Simulation summary

monoclinic HfO2 (space group P21/c), Os replacing Hf (OsHf), charge +1, spin 3/2, about C1 symmetry, nucleus: Os with 6 O at 1.89 to 2.05 Å, part of the defect and with the most spin by HSE06 (remark: transition-metal guests' couplings missed their lab check; the orbital term is left out, and may be large; the isotropic part lacks core polarization; in a test radical the isotropic part was over 25% off the all-electron value) -> ¹⁸⁹Os hyperfine anisotropy (A_∥ − A_iso)/2 5.45 MHz